DFT results

alpha-alumina [#167], Fe at an interstitial site, neutral, 2 unpaired electrons, 1e20 defects/cm³ | HSE06 (partly with r2SCAN force constants) + T-matrix and Boltzmann transport (remark: the same calculation in r2SCAN missed its lab check; leaves out scattering by the defect's spin or reorientation) | average rate of phonon scattering by defects at 2 THz 4.6 ns⁻¹ | average rate of phonon scattering by defects at 3 THz 170 ns⁻¹ | average rate of phonon scattering by defects at 4 THz 300 ns⁻¹ | average rate of phonon scattering by defects at 6 THz 190 ns⁻¹ | average rate of phonon scattering by defects at 8 THz 160 ns⁻¹ | average rate of phonon scattering by defects at 12 THz 150 ns⁻¹
zinc-blende boron arsenide, substitutional Zn on the B site, charge -1 | HSE06 (partly with r2SCAN force constants) + T-matrix (remark: not checked against measurements) | lowest resonant phonon-scattering frequency, sharp or broad, from the scattering phase shifts 3.5 THz
[VF$_{5}$(H$_{2}$O)]⁻ in aqueous solution, octahedral, doublet | ωB97M-V/SMD//B3LYP-D4 with no outer waters | smallest Wiberg bond order among the V–F bonds 0.58 | max Wiberg BO for V–F bonds 0.73 | V–O(water) Wiberg bond order 0.25
GaEt3 adsorbed on fluorinated rutile TiO2(110), with 5.2 terminal F and 5.2 bridging F per nm², coverage 0.87 per nm², reacted: split into GaC4H10 (on F) and C2H5 (on F), 1 Ga-C bond opened | r2SCAN+rVV10 (remark: a self-trapped state could be lower; the gap nearly closes, so it's sensitive to the cell and method; the surface is metastable, as it has a lower form) | summed Bader charge over the original adsorbate atoms 1.57 e | adsorption-induced change in vacuum level, ΔE$_{vac}$ -2.05 eV | absolute value of the Hirshfeld magnetic moment on the adsorbate 0.00 μB